Simulation summary

the reaction hfac* + NH3* → Hhfac* + NH2* on Cu(111) (Hhfac: hexafluoroacetylacetone (enol), hfac: hexafluoroacetylacetonate) was studied in r2SCAN+rVV10//rev-vdW-DF2 (remark: not checked against measurements), where its energy of reaction with all species adsorbed separately equals 0.90 eV. Within r2SCAN-D4//ωB97X-D3(BJ), the dissociative attachment process e + SnBrI → Br⁻ + SnI in the gas phase (remark: not checked against measurements) is found to have a thermochemical onset at 0 K of 0.02 eV. Within r2SCAN+rVV10, a vacancy of Se beside a vacancy of Se in the same plane in free-standing monolayer GaSe (remark: not checked against measurements) is found to have a binding energy of the complex (energy cost of separating the pair) for neutral defects of 0.20 eV. Within LAK + Landauer transport, the Σ9 (221)[1-10] symmetric tilt grain boundary in fluorite CoSi2 (remark: the same calculation in r2SCAN missed its lab check on pure metals' clean boundaries) is found to have a resistance-area product of 2.05 fΩ m², a ⟨R⟩, average electron reflection probability of 62.3 % and an area-normalised Landauer conductance, G/A of 0.3038 ×10¹⁵ S/m². a freestanding (001)-oriented HfO2 thin film 6 cation layers thick, cut from the ferroelectric orthorhombic Pca2_1 phase (polar along c, 1×2 in-plane supercell, 2 ion pairs adsorbed (OH⁻ on the positive side, H⁺ on the negative side), 2 substitutional aluminum on hafnium sites and 1 oxygen vacancy per 52 Å² supercell, dopants in the cation plane nearest the negative polar surface) was studied in PBEsol on r2SCAN+rVV10 geometries (remark: not checked against measurements; sensitive to the arrangement of H), where its doping-induced change in the vacuum level difference (positive polar surface minus negative polar surface) equals -0.27 eV. The reaction [C2H3O2]* + WCl5 → Cl* + [C2H3O2]WCl4 at a full inhibitor layer of acetic acid (bound by AcOH + OH* → C2H3O2* + H2O; 3.4 per nm²), less one molecule per cell, on a-SiO2 slab with 4.1 surface OH per nm² (cell footprint 1.45 nm², gas pressure set to 10 Pa) was studied in transition-state theory on r2SCAN+rVV10 (remark: not checked against measurements; an unconfirmed saddle; one patch of a glass that a learned potential made; the slab has a lower form; with estimated vibrations), where its log10 of the net turnover frequency in s⁻¹ at 250 °C, neglecting competing reactions equals -5.5, its log10 of the net turnover frequency in s⁻¹ at 400 °C, neglecting competing reactions equals -4.5 and its log10 of the net turnover frequency in s⁻¹ at 550 °C, neglecting competing reactions equals -3.8. the gas-phase reaction Mo(CO)5 + B(OH)(OSiH3)2 → MoH(OB(OSiH3)2)(CO)5 (second reactant: a molecular model of boron's hydroxyl; surface modeled: silica) was studied in transition-state theory with Eckart tunneling on r2SCAN-D4//ωB97X-D3(BJ) (remark: not checked against measurements), where its log₁₀ of the rate coefficient in cm³ molecule⁻¹ s⁻¹ at 100 °C in the high-pressure limit equals -25.3, its log₁₀ of the rate coefficient in cm³ molecule⁻¹ s⁻¹ at 200 °C in the high-pressure limit equals -23.3, its log₁₀ of the rate coefficient in cm³ molecule⁻¹ s⁻¹ at 300 °C in the high-pressure limit equals -21.9 and its log₁₀ of the rate coefficient in cm³ molecule⁻¹ s⁻¹ at 400 °C in the high-pressure limit equals -20.9. Within rev-vdW-DF2, Ti(HN(CH3)2)(N(CH3)2)2(NH2)Cp adsorbed on N/Ti-terminated TiN(100) (remark: this method missed its lab check) is found to have a formation energy w.r.t. Ti(s) + CH4(g) + NH3(g) + H2(g) of 7.88 eV. Within harmonic transition-state theory on r2SCAN+rVV10//rev-vdW-DF2, CH3C(a) → CH3(a) + C(a), CoAl(110), Al/Co termination (remark: the same calculation in rev-vdW-DF2 missed its lab check on barriers; the slab's lower magnetic state isn't used) is found to have a decadic logarithm of the forward rate coefficient in s⁻¹ at 200 °C of -4.0, a decadic logarithm of the forward rate coefficient in s⁻¹ at 300 °C of -1.0 and a decadic logarithm of the forward rate coefficient in s⁻¹ at 400 °C of 1.1. EtOH adsorbed on bare Ge(100), with buckled dimers (p(2×2)) (molecular adsorption, coverage 0.78 nm⁻²) was studied in r2SCAN+rVV10, where its minimum O-Ge distance between adsorbate O and surface Ge equals 2.12 Å, its largest Δd(C-O) on adsorption equals 0.039 Å and its largest Δd(O-H) on adsorption equals 0.010 Å. Phosphorus on the gallium site (PGa) in gallium(III) nitride (charge +2, C3v symmetry, local vibrational mode: the highest of 5, 2-fold degenerate) was studied in r2SCAN, where its proportion of the vibrational mode's kinetic energy carried by an N neighbour 1.69 Å away from the P of the defect (greater share of 2 such neighbours) equals 0.31, its kinetic energy distribution (KED) fraction for the more weakly contributing of 2 N atoms located 1.69 Å from the defect P equals 0.31, its kinetic energy distribution (KED) fraction for the P atom in the defect equals 0.20 and its squared amplitude of the normalised mass-weighted eigenvector on one N atom at a distance of 1.70 Å from the defect P equals 0.02. Within rev-vdW-DF2, MoF4 bound to the (001) face of β-Mo2N terminated by both molybdenum and nitrogen (remark: this method missed its lab check) is found to have an adsorption energy E_ads (negative = bound) of -5.36 eV and a formation energy w.r.t. Mo(s) + HF(g) + H2(g) of -4.99 eV. Within optB88-vdW//r2SCAN+rVV10, the reaction O-H* + MoCl5 → O-MoCl4* + HCl at a full inhibitor layer of ethanol (bound by EtOH + OH* → C2H5O* + H2O; 5.9 per nm²), less one molecule per cell, on a-HfO2 slab with 6.7 surface OH per nm² (cell footprint 1.19 nm²) (remark: not checked against measurements; from a constrained structure, not a true saddle; its electronic state is in doubt; one patch of a glass that a learned potential made) is found to have an activation barrier from the adsorbed state of 0.46 eV. CH3CHCHC(ads) → CH3CCHC(ads) + H(ads) on the Ru(10-11) surface was studied in non-spin-polarized r2SCAN+rVV10//rev-vdW-DF2 (remark: the same calculation in rev-vdW-DF2 missed its lab check; these minima needn't be the lowest), where its E_a,fwd (from the adjacent pre-TS minimum) equals 0.297 eV and its reverse barrier from the local minimum just after the transition state equals 0.639 eV. the reaction Al(CH3)2(Cp)* → Al(CH3)2* + (Cp)* on Al-terminated RuAl(100) was studied in harmonic transition-state theory on r2SCAN+rVV10//rev-vdW-DF2 (remark: the same calculation in rev-vdW-DF2 missed its lab check on barriers), where its decadic logarithm of the forward rate coefficient in s⁻¹ at 200 °C equals 11.8, its decadic logarithm of the forward rate coefficient in s⁻¹ at 300 °C equals 12.2, its decadic logarithm of the forward rate coefficient in s⁻¹ at 400 °C equals 12.4, its base-10 logarithm of the per-site reverse rate constant in s⁻¹ at 300 °C and unit coverages equals 11.7 and its log10 γ at 300 °C, γ = reaction probability per gas-surface collision equals 0.0. Within TASK on r2SCAN+rVV10 geometries, 2H-stacked MoS2 (P63/mmc) in which arsenic substitutes for 2.08% of the sulfur atoms (impurity density 7.7×10²⁰ cm⁻³) (layered crystal in bulk form, neutral dopant superlattice, r2SCAN+rVV10 cell parameters of the undoped host, SOC excluded) (remark: not checked against measurements) is found to have an rms hole–defect scattering matrix element of the dopant multiplied by supercell volume Ω, for q = 0.66 Å⁻¹ at 0.62 eV from the valence band maximum of 46 eV Å³.